{"compound": "Hf0.5Zr0.5O2:Lu (Pca2₁, 12.5% cation-site substitution, 3.12% of O sites vacant for charge balance)", "system": "no applied stress, one SQS realization with cell contents Hf14Zr14Lu4O62", "method": "r²SCAN+rVV10", "⟨Z*⟩ of Lu [e]": 3.87, "⟨Z*⟩ of Hf [e]": 5.16, "⟨Z*⟩ of Zr [e]": 5.28, "⟨Z*⟩ of O [e]": -2.61}